Computed values

TASK predicts that C_i near SiO2/4H-SiC on the polar (0001) and (0001̄) faces (model 3) (3.6 Å into the 4H-SiC from interface 2, the C face, (000-1), of 4H-SiC against SiO2, bonded to 1 C + 3 Si at charge +2, bonded to 1 C + 3 Si at charge -2) (remark: one site in one model; the same calculation in HSE06 missed its lab check) has an E_t − E_v (+2/+1), 4H-SiC of 0.60 eV and an E_t − E_v (+1/0), 4H-SiC of 1.25 eV.